Simulation summary

We ran DFT (PBEsol) on VTaC in P3m1, no. 156 and found that its lowest zone-center optical phonon frequency (negative if imaginary) is 183.9 cm-1.
When AlGaInAs3 in Cm, no. 8 is calculated with DFT (PBE), the lowest zone-center optical phonon frequency (negative if imaginary) is 61.15 cm-1.
When BeSnAs2 in R3m is calculated with BLYP+D3(BJ) (remark: doubtful), the lowest zone-center optical phonon frequency (negative if imaginary) is 63.34 cm-1.
We ran PET-OMat-S (machine-learned potential) on Ru3Ta2Ti in P4/mmm, no. 123 and found that its lowest zone-center optical phonon frequency (negative if imaginary) is 36.14 cm-1.
When Al4Ni3 in C2/m, no. 12 is calculated with vdW-DF-cx, the lowest zone-center optical phonon frequency (negative if imaginary) is 123.2 cm-1.
When LiGaSSe in Pmn21 is calculated with DFT (PBEsol), the lowest zone-center optical phonon frequency (negative if imaginary) is 23.77 cm-1.
We ran PET-MAD-S 1.6 (machine-learned potential) on Sn4PbSe5 in I4/mmm, no. 139 and found that its lowest zone-center optical phonon frequency (negative if imaginary) is -46.46 cm-1.
When Zn3STe2 in Cm, no. 8 is calculated with Stillinger-Weber (force field), the lowest zone-center optical phonon frequency (negative if imaginary) is 75.98 cm-1.
We ran PET-OMat-S (machine-learned potential) on Mo2WTa2 in Cm, no. 8 and found that its lowest zone-center optical phonon frequency (negative if imaginary) is 119.7 cm-1.
We ran PET-OMat-S (machine-learned potential) on ordered In0.8Al0.2P0.6As0.4 in R3m, no. 160 and found that its lowest zone-center optical phonon frequency (negative if imaginary) is 34.46 cm-1.
We ran PET-OMat-S+D3(BJ) (machine-learned potential) on ZnSnSe2 in R3m, no. 160 and found that its lowest zone-center optical phonon frequency (negative if imaginary) is 37.21 cm-1.
We ran PET-OMat-S (machine-learned potential) on CoCuAl2 in P4/mmm and found that its lowest zone-center optical phonon frequency (negative if imaginary) is 148.7 cm-1.
When AlTh2 in I4/mcm, no. 140 is calculated with PET-MAD-S 1.6 (machine-learned potential), the lowest zone-center optical phonon frequency (negative if imaginary) is 58.79 cm-1.
We ran MACE-MPA-0+D3(BJ) (machine-learned potential) on SnZrSr2O6 in I4/m, no. 87 and found that its lowest zone-center optical phonon frequency (negative if imaginary) is -80.06 cm-1.
When Bi2Pt in I4/mmm, no. 139 is calculated with DFT (PBE), the lowest zone-center optical phonon frequency (negative if imaginary) is 33.38 cm-1.
We ran SevenNet-0 (machine-learned potential) on MoGeSi in I4mm, no. 107 and found that its lowest zone-center optical phonon frequency (negative if imaginary) is 120.5 cm-1.
We ran PET-OMat-S (machine-learned potential) on ZrHfN in Pmn2_1, no. 31 and found that its lowest zone-center optical phonon frequency (negative if imaginary) is 53.85 cm-1.
We ran PET-OMat-S (machine-learned potential) on ordered AlP0.4As0.6 in Imm2, no. 44 and found that its lowest zone-center optical phonon frequency (negative if imaginary) is 78.78 cm-1.
We ran DFT (PBE) on ordered In0.5Ga0.25Al0.25Sb in R3m, no. 160 and found that its lowest zone-center optical phonon frequency (negative if imaginary) is 29.75 cm-1.
When W2NbSi6 in C2/m, no. 12 is calculated with DFT (PBE), the lowest zone-center optical phonon frequency (negative if imaginary) is 152.0 cm-1.
We ran DFT (PBE) on Al4As3F3 in Cm, no. 8 and found that its lowest zone-center optical phonon frequency (negative if imaginary) is -80.17 cm-1, its mean electronic dielectric constant ε_∞ is 6.519 and its orientationally averaged refractive index in the long-wavelength limit is 2.553.
When Ta2NbGe6 in C222 is calculated with PET-MAD-S 1.6 (machine-learned potential), the lowest zone-center optical phonon frequency (negative if imaginary) is 112.5 cm-1.
We ran PET-MAD-S 1.6+D3(BJ) (machine-learned potential) on GaAlTe2 in P3m1 and found that its lowest zone-center optical phonon frequency (negative if imaginary) is 12.24 cm-1.
We ran PET-OMAD-S (machine-learned potential) on ordered Sn0.5Ge0.5Se0.5Te0.5 in R3m, no. 160 and found that its lowest zone-center optical phonon frequency (negative if imaginary) is 60.03 cm-1.